DFT results

When Sr3CdPtO6 (#167) is calculated with r²SCAN, the DOS effective mass m_d* of the conduction band is 0.49 m_0, the N_c at room temperature is 8.6e+18 per cm³, the gap to the next-higher conduction band is 0.10 eV, the effective hole mass is 2.1 m_0, the valence band DOS mass is 4.6 m_0 and the VB effective density of states at room temperature is 2.5e+20 per cm³. When SrGa2Se4 (Cccm) is calculated with r²SCAN+rVV10, the DOS effective mass m_d* of the conduction band is 0.36 m_0, the N_c at room temperature is 5.5e+18 per cm³, the gap to the next-higher conduction band is 0.97 eV, the effective hole mass is 0.79 m_0, the valence band DOS mass is 1.9 m_0 and the VB effective density of states at room temperature is 6.5e+19 per cm³. When Sr2NpSe4 (#55) is calculated with r²SCAN+rVV10, the DOS effective mass m_d* of the conduction band is 13 m_0, the N_c at room temperature is 1.2e+21 per cm³, the energy separation to the next conduction band of the same spin is 0.00 eV, the effective hole mass is 3.5 m_0, the valence band DOS mass is 3.3 m_0 and the VB effective density of states at room temperature is 1.5e+20 per cm³. When CaIn2F8 (C2/m) is calculated with r²SCAN, the DOS effective mass m_d* of the conduction band is 0.48 m_0, the N_c at room temperature is 8.4e+18 per cm³, the gap to the next-higher conduction band is 2.91 eV, the effective hole mass is 5.1 m_0, the valence band DOS mass is 11 m_0 and the VB effective density of states at room temperature is 8.9e+20 per cm³. When CuNi2AsO6 (R3) is calculated with r²SCAN+U, the DOS effective mass m_d* of the conduction band is 20 m_0, the N_c at room temperature is 2.2e+21 per cm³, the energy separation to the next conduction band of the same spin is 0.15 eV, the effective hole mass is 8.7 m_0, the valence band DOS mass is 16 m_0 and the VB effective density of states at room temperature is 1.6e+21 per cm³. We ran r²SCAN+rVV10 on Na3Sc2PuTe6 (#12) and found that its DOS effective mass m_d* of the conduction band is 9.8 m_0, its N_c at room temperature is 7.7e+20 per cm³, its energy separation to the next conduction band of the same spin is 0.02 eV, its effective hole mass is 0.57 m_0, its valence band DOS mass is 0.82 m_0 and its VB effective density of states at room temperature is 1.9e+19 per cm³. We ran r²SCAN on Pu2PoO6 (#164) and found that its DOS effective mass m_d* of the conduction band is 26 m_0, its N_c at room temperature is 3.2e+21 per cm³, its energy separation to the next conduction band of the same spin is 0.00 eV, its effective hole mass is 7.8 m_0, its valence band DOS mass is 6.8 m_0 and its VB effective density of states at room temperature is 4.5e+20 per cm³. When Li2SrSnSe4 (#121) is calculated with r²SCAN+rVV10, the DOS effective mass m_d* of the conduction band is 0.53 m_0, the N_c at room temperature is 9.7e+18 per cm³, the gap to the next-higher conduction band is 1.73 eV, the effective hole mass is 0.72 m_0, the valence band DOS mass is 0.76 m_0 and the VB effective density of states at room temperature is 1.7e+19 per cm³. When K2(H6TeO6)(SeO4) (#15) is calculated with r²SCAN, the DOS effective mass m_d* of the conduction band is 0.69 m_0, the N_c at room temperature is 1.4e+19 per cm³, the gap to the next-higher conduction band is 0.42 eV, the effective hole mass is 20 m_0, the valence band DOS mass is 16 m_0 and the VB effective density of states at room temperature is 1.6e+21 per cm³. When BaGeF6 (R-3m) is calculated with r²SCAN, the DOS effective mass m_d* of the conduction band is 0.59 m_0, the N_c at room temperature is 1.1e+19 per cm³, the gap to the next-higher conduction band is 1.62 eV, the effective hole mass is 4.8 m_0, the valence band DOS mass is 8.2 m_0 and the VB effective density of states at room temperature is 5.9e+20 per cm³. When RbCu2I3 (#62) is calculated with r²SCAN+rVV10, the DOS effective mass m_d* of the conduction band is 0.29 m_0, the N_c at room temperature is 3.9e+18 per cm³, the gap to the next-higher conduction band is 0.39 eV, the effective hole mass is 7.6 m_0, the valence band DOS mass is 11 m_0 and the VB effective density of states at room temperature is 9.3e+20 per cm³. When K3La2HoTe6 (#12) is calculated with r²SCAN+rVV10, the DOS effective mass m_d* of the conduction band is 1.4 m_0, the N_c at room temperature is 4.3e+19 per cm³, the gap to the next-higher conduction band is 0.14 eV, the effective hole mass is 0.71 m_0, the valence band DOS mass is 1.2 m_0 and the VB effective density of states at room temperature is 3.4e+19 per cm³. We ran r²SCAN on Rb2Ti(BO3)2 (R-3m) and found that its DOS effective mass m_d* of the conduction band is 1.8 m_0, its N_c at room temperature is 6.3e+19 per cm³, its gap to the next-higher conduction band is 0.46 eV, its effective hole mass is 1.7 m_0, its valence band DOS mass is 3.3 m_0 and its VB effective density of states at room temperature is 1.5e+20 per cm³. We ran r²SCAN on Ac5Bi2O10Cl (#12) and found that its DOS effective mass m_d* of the conduction band is 1.8 m_0, its N_c at room temperature is 6.3e+19 per cm³, its gap to the next-higher conduction band is 0.91 eV, its effective hole mass is 2.9 m_0, its valence band DOS mass is 4.8 m_0 and its VB effective density of states at room temperature is 2.6e+20 per cm³. When Dy3BeCrS7 (#173) is calculated with r²SCAN, the DOS effective mass m_d* of the conduction band is 4.9 m_0, the N_c at room temperature is 2.7e+20 per cm³, the energy separation to the next conduction band of the same spin is 0.00 eV, the effective hole mass is 0.98 m_0, the valence band DOS mass is 1.5 m_0 and the VB effective density of states at room temperature is 4.5e+19 per cm³. We ran r²SCAN+rVV10 on C12H12CdCl2N4 (#2) and found that its DOS effective mass m_d* of the conduction band is 3.4 m_0, its N_c at room temperature is 1.6e+20 per cm³, its gap to the next-higher conduction band is 0.36 eV, its effective hole mass is 6.3 m_0, its valence band DOS mass is 8.0 m_0 and its VB effective density of states at room temperature is 5.7e+20 per cm³.